DFT results

compound, system, theory, remark, ⁶⁷Zn quadrupole coupling constant (C_Q) [MHz], EFG tensor asymmetry
amorphous InGaZnO4, "Zn atom (neighbours O at 1.92, 1.96 and 2.01 Å; H at 1.74 Å; nearest metal In at 3.09 Å; 1.74 Å from the defect) at an O vacancy holding one H (charge +1; as H on metal; the missing O was bonded to 3 In and 1 Zn; nearest metals Zn at 1.9 Å, In at 2.0 Å, In at 2.4 Å, In at 2.4 Å and Ga at 3.5 Å)", HSE06 on r²SCAN geometries, "such values missed their lab check; a learned potential made the glass; the sign means little, as η is near 1", 21.1, 0.90